When NH4At2 [P42/nmc] is calculated with r2SCAN+rVV10, the Fermi-level DOS including spin-orbit effects is 0.08 per eV per atom.

We ran HSE06 on Ra₃Tl₂O₆ [I4/mmm] and found that its theoretical E_g (with SOC) is 0.00 eV.

We ran r2SCAN+U on FeBiCa₂O₆ [C2/m] and found that its spacing between the uppermost valence band and the next one of like spin is 0.33 eV.

When Zn₂Au [Cmcm] is calculated with r2SCAN, the incompressibility is 118 GPa.

We ran r2SCAN on Ni₆B₂As [Immm] and found that its Drude plasma frequency is 3.33 eV, its √⟨v_F²⟩ is 2.84 ×10⁵ m/s, its ρ·λ is 13.7 ×10⁻¹⁶ Ω m², its lowest plasma frequency ω_p is 2.99 eV, its maximum plasma frequency is 3.63 eV and its resistivity–mean free path product along the best axis is 11.6 ×10⁻¹⁶ Ω m².

We ran r2SCAN+rVV10 on C₇H₇LaN₂O₈ [P1̄] and found that its hole effective mass at 12° from [111] is 17 mₑ and its hole effective mass at 21° from [11̄1̄] is 30 mₑ.

We ran r2SCAN+rVV10 shifted to the HSE06 gap on C₁₅H₁₀BrFO [P1̄] and found that its refractive index in the long-wavelength limit is 1.90, its high-frequency relative permittivity is 3.62, its refractive index at a wavelength of 589 nm is 2.02, its birefringence Δn at long wavelengths is 0.626, its optical anisotropy Δn (589 nm) is 0.821 and its photon energy hν at the 1 per micron onset of direct absorption is 3.11 eV.

We ran r2SCAN+rVV10 shifted to the HSE06 gap on C₈H₆Cl₂HgN₄ [P2/c] and found that its photon energy hν at the 1 per micron onset of direct absorption is 4.06 eV, its theoretical offset of the absorption onset above the band gap is 0.34 eV, its photon energy hν at the 10 per micron onset of direct absorption is 4.29 eV, its α at 589 nm (direct transitions only) is 0.00 per μm and its theoretical maximum power conversion efficiency of a 0.5 μm thick solar cell from direct absorption is 0.0 %.

We ran r2SCAN on Y₃GdO₆ [C2] and found that its average volume of gadolinium atoms by Bader partitioning is 15.2 Å^3, its average volume of yttrium atoms by Bader partitioning is 13.0 Å^3 and its average volume of oxygen atoms by Bader partitioning is 16.2 Å^3.

When Al₉Ba₅ [R3̄m] is calculated with r2SCAN, the incompressibility is 39 GPa.

We ran HSE06 on C₁₁H₂₀N₂O [P2₁] and found that its theoretical minimum vertical gap between the valence and conduction bands is 5.99 eV and its theoretical E_g (with SOC) is 5.98 eV.

When FeMnCr [I4mm] is calculated with r2SCAN, the Cr 3d projected DOS at the Fermi level (states/eV per Cr atom) is 0.32, the Mn 3d projected DOS at the Fermi level (states/eV per Mn atom) is 0.25 and the Fe 3d projected DOS at the Fermi level (states/eV per Fe atom) is 0.48.